Simulation summary

* La4AgSnO (Cmcm, orthorhombic): DFT (r2SCAN) mean Bader atomic volume of lanthanum 26.1 Å³, mean Bader atomic volume of silver 39.1 Å³, mean Bader atomic volume of tin 45.7 Å³, mean Bader atomic volume of oxygen 13.7 Å³
* Sr2Ga3Al5 (P-4m2): DFT (r2SCAN) average interband dielectric loss factor ε″ over the 800–2500 nm band 21